DFT results

compound  space group  case  functional  remark  result
trigonal Te  P3<sub>1</sub>21, #152  oxygen in an interstitial position  r2SCAN+rVV10  -  distance from the O atom to its nearest neighbour, Te (charge 0) 1.98 Å
Ir(acac)(CO)2 adsorbed on Al/Ir-terminated IrAl(110)  -  acac: acetylacetonate  r2SCAN+rVV10//rev-vdW-DF2  the same calculation in rev-vdW-DF2 missed its lab check  adsorption energy (negative if bound) -3.15 eV; formation energy (against Ir(s), CH4(g), H2O(g) and H2(g)) 7.86 eV
MFM capacitor at 0 V (ferroelectric: Pca21 Hf<sub>0.5</sub>Zr<sub>0.5</sub>O<sub>2</sub> (111), both electrodes: Cr (111))  -  single-domain cation-ordered film of 6 cation layers, sharp interfaces, bcc Cr electrodes strained to the film lattice, P relative to cubic fluorite  HSE06 band edges on the r2SCAN+rVV10 line-up  this method missed its lab check; the electrode is strained by up to 6.0%; sensitive to spin  electron barrier (interface that the polarization points away from) 1.49 eV; electron barrier (interface that the polarization points toward) 1.91 eV; hole barrier (interface that the polarization points away from) 4.27 eV; hole barrier (interface that the polarization points toward) 3.85 eV
zinc blende Si<sub>0.5</sub>Ge<sub>0.5</sub>  -  antimony in an interstitial position, ordered alloy, lowest-energy configuration along the migration path  r²SCAN  a rival form or path lies close; not checked against measurements  relaxation volume (charge -1, Fermi level at the valence band top) 27.1 Å³; relaxation volume (charge -1, Fermi level at the conduction band bottom) 29.9 Å³
silicon adatom on the (0001) surface of cobalt  -  -  rev-vdW-DF2  -  net Bader charge on the adsorbate 0.35 e; work function change on adsorption (one adsorbate per 0.85 nm²) -0.12 eV; highest harmonic wavenumber of the adsorbate 315 cm-1
MoOCl<sub>3</sub>(ads) on Mo<sub>5</sub>Si<sub>3</sub>(110) with Si termination  -  -  detailed balance with unit sticking on RPBE//rev-vdW-DF2  the same calculation in rev-vdW-DF2 missed its lab check on binding energies; a bond is so stretched that an adsorbate may be little more than its pieces  log10 of the desorption rate constant in s⁻¹ (200 °C) 3.2; log10 of the desorption rate constant in s⁻¹ (300 °C) 6.0; log10 of the desorption rate constant in s⁻¹ (400 °C) 8.0
an adlayer of atomic C on Si-terminated C54-TiSi2(111)  -  1.36 nm² cell  RPBE//rev-vdW-DF2  not checked against measurements; the surface itself rearranges; at best metastable in rev-vdW-DF2; lies above a mixture of thinner and denser layers in rev-vdW-DF2  mean formation energy per adsorbate (11.0 per nm², against CH4(g) and H2(g)) 2.46 eV
polar o-HfO<sub>2</sub> co-doped on the cation sublattice with Sc (12.5%) and Nb (12.5%)  -  zero stress, one Hf<sub>24</sub>Sc<sub>4</sub>Nb<sub>4</sub>O<sub>64</sub> special quasirandom structure (SQS)  r2SCAN+rVV10  not checked against measurements  lattice constant a 5.217 Å; lattice constant b 4.993 Å; lattice constant c 5.027 Å
NbPSe  Immm  r2SCAN structure, axes a < b < c  LAK + Boltzmann transport with a constant mean free path  not checked against measurements  transverse orbital magnetoresistance Δρ/ρ (averaged over three axes, with field times mean free path at 100 T nm) 1.7 %; transverse orbital magnetoresistance Δρ/ρ (averaged over three axes, with field times mean free path at 1000 T nm) 53 %; longitudinal orbital magnetoresistance Δρ/ρ (averaged over three axes, with field times mean free path at 100 T nm) 0.28 %; longitudinal orbital magnetoresistance Δρ/ρ (averaged over three axes, with field times mean free path at 1000 T nm) 6.8 %
bulk Ir crystal  Fm-3m  etch reaction Ir(s) + 2 HCl(g) + PMe3(g) → IrCl2(PMe3)(g) + H2(g)  r2SCAN+rVV10  -  overall reaction energy per atom removed 0.67 eV
interstitial O in a stack of amorphous HfO2 between TaN(001) electrodes  -  1.9 Å from the electrode's outer plane at interface 2, 8.0×10¹³ per cm²  LAK  one site in one model; includes a wider rearrangement of the stack; not checked against measurements  formation energy at the electrode's Fermi level (against O2 molecules) -3.71 eV
amorphous InGaO_x (In/Ga = 1/5)  -  In atom (neighbours O at 2.10, 2.12, 2.18, 2.20, 2.26 and 2.38 Å; nearest metal Ga at 2.95 Å; 4.54 Å from the defect) at an O vacancy holding one H (charge 0; as H on metal; the missing O was bonded to 3 Ga; nearest metals Ga at 1.7 Å, Ga at 1.8 Å, Ga at 2.2 Å, Ga at 3.4 Å and Ga at 3.5 Å)  r²SCAN  a learned potential made the glass; it may ionize in a larger cell; this form is never the stable one in HSE06  net s spin on the atom (in its PAW sphere) 0.003 electrons; net p spin on the atom (in its PAW sphere) 0.001 electrons; net d spin on the atom (in its PAW sphere) 0.000 electrons
Si  -  gold at a substitutional site next to carbon in an interstitial position, charge -2, spin 1/2, about Cs symmetry, nucleus: Si with 1 C at 1.81 Å and 3 Si at 2.34 to 2.42 Å, 1.81 Å from the atom with the most spin  r2SCAN on HSE06 geometries  another electronic state than HSE06's; the isotropic part lacks core polarization  isotropic ²⁹Si hyperfine coupling a 9.66 MHz; axial ²⁹Si hyperfine coupling b (A∥ = a + 2b) -0.20 MHz
an O vacancy near the interface of Si4O5N2 on Si(001)  -  0.3 Å into the amorphous Si4O5N2 from interface 1, total charge 0, reaction: Si-Si + H2O → Si-OH + H-Si  HSE06  one path at one site in one model; an end point may not be fully relaxed; more than one step, with one saddle converged; not checked against measurements  energy of the transition state relative to the neutral site alone and H2O in the gas 1.77 eV
amorphous 10:1:1 indium-gallium-zinc oxide  -  O atom (bonded to 2 In, 1 Ga and 1 Zn; 3.63 Å from the defect) at an O vacancy holding two H (charge +2; as one H on metal and a hydroxyl; the missing O was bonded to 2 In, 1 Ga and 1 Zn; nearest metals In at 2.1 Å, Zn at 2.2 Å, In at 2.2 Å, Ga at 2.4 Å and Ga at 3.7 Å)  r²SCAN  such values missed their lab check; a learned potential made the glass  quadrupole coupling C_Q of ¹⁷O 2.90 MHz; field-gradient asymmetry η 0.39
gaseous ethoxytrimethylsilane (SiMe3(OEt))  -  O atom (bonded to C and Si), isolated molecule  r2SCAN ΔSCF on r2SCAN+rVV10 geometries  -  core-level O 1s binding energy (from the vacuum level, calibrated to one measured line) 537.34 eV; core-level O 1s binding-energy shift (relative to O bonded to 2 H in gaseous H2O) -2.56 eV; initial-state part of the O 1s shift (relative to O bonded to 2 H in gaseous H2O) -0.65 eV; final-state (screening) part of the O 1s shift (relative to O bonded to 2 H in gaseous H2O) -1.91 eV
amorphous SiO<sub>2</sub> surface with an OH density of 4.1 nm⁻²  -  reaction OH* + FC6H4NH2 → C6H5FN* + H2O, surface cell area 1.45 nm²  rev-vdW-DF2//r2SCAN+rVV10  r2SCAN+rVV10 missed its lab check on barriers; one patch of a glass that a learned potential made; the slab has a lower form  activation barrier (from the adsorbed state) 1.58 eV; transition-state energy (relative to the separated reactants) 0.51 eV
neutral Na atom interacting with a neutral Sc atom in vacuum  -  lowest potential curve found, separated-atom asymptote set to zero  scalar-relativistic MP2  not checked against measurements  interaction energy (0.125 Å apart) 11456.2 eV; interaction energy (0.15 Å apart) 8353.5 eV; interaction energy (0.2 Å apart) 4811.2 eV; interaction energy (0.25 Å apart) 3008.2 eV; interaction energy (0.3 Å apart) 2022.3 eV; interaction energy (0.35 Å apart) 1443.3 eV
a 4-atom Zn cluster on bare α-Al2O3(0001)  -  unreacted with the surface  PBEsol  the same calculation in r2SCAN+rVV10 missed its lab check; the flat form isn't level  energy of the heaped or upright form less the flat-lying form -0.16 eV
rutile GeO<sub>2</sub>  P4<sub>2</sub>/mnm, #136  carbon dopant on an oxygen site, zero net charge  r²SCAN  -  distance from C to Ge (the 3 nearest Ge) 1.95 Å; stretching force constant between C and Ge (the 3 nearest Ge) 14.5 eV/Å²
the Li adatom on Al/Li-terminated L12 Al3Li(111)  -  top atoms shifted to the lowest form found in the cut's own cell  PBEsol + transition-state theory with r2SCAN vibrations  the same calculation in r2SCAN missed its lab check on pure metals' adatoms; this form of the face wouldn't be stable in equilibrium  log10 of the defect's own diffusion coefficient in cm²/s at 300 °C (along [10-1]) -4.3
overlayer of CN species on the ScSi(010) slab terminated by both Sc and Si atoms (bulk axes c < a < b)  -  supercell area of 1.16 nm²  rev-vdW-DF2  -  work function (0.9 per nm²) 3.50 eV; mean Bader charge per adsorbate (0.9 per nm²) -0.88 e; work function (3.4 per nm²) 5.08 eV; mean Bader charge per adsorbate (3.4 per nm²) -0.82 e; work function (4.3 per nm²) 5.52 eV; mean Bader charge per adsorbate (4.3 per nm²) -0.81 e
Al<sub>2</sub>Cu  I4/mcm, #140  nitrogen in an interstitial position, N absorbed from N<sub>2</sub> gas into its preferred site, coordinated to 4 Al  RPBE on rescaled r2SCAN geometries  not checked against measurements  solution energy (without zero-point energy) -0.80 eV; solution energy (with zero-point energy from r2SCAN) -0.77 eV
the reaction cyclo[C(CF3)CHC(CF3)OSiHO]* → cyclo[C(CF3)CHC(CF3)OSiO]* + H* on Rh(111)  -  -  harmonic transition-state theory on r2SCAN+rVV10//rev-vdW-DF2  the same calculation in rev-vdW-DF2 missed its lab check on barriers; the slab's lower magnetic state isn't used  log10 of the forward rate constant in s⁻¹ (200 °C) 9.8; log10 of the forward rate constant in s⁻¹ (300 °C) 10.5; log10 of the forward rate constant in s⁻¹ (400 °C) 11.0; log10 of the backward rate constant in s⁻¹ (300 °C, per site at unit coverages) 11.6